Calculated properties

According to GGA-PBE, In₄GaAl₂P₇ in No. 160 (uniaxial [112̄0] strain of -3%) has a harmonic mean of the directional hole effective masses of 0.202 m_e, an energy relative to the unstrained structure of 6.934 meV per atom and an applied uniaxial stress (σ > 0 for tension) of -3.097 GPa. At the GGA-PBE level, ZnTiRh₂ in No. 225 shows an average electron speed at the Fermi level of 4.351 10⁵ m/s. According to HSE06@PBE, a freestanding sheet of WSe₂ has a computed E_gap of 2.04 eV. At the HSE06 hybrid DFT level, SrPbTi₂O₆ in No. 123 shows a computed E_gap of 3.27 eV. In the lab, Pb0.5Sr0.5TiO3 (alloy) shows an optical gap of 3.55 eV (film).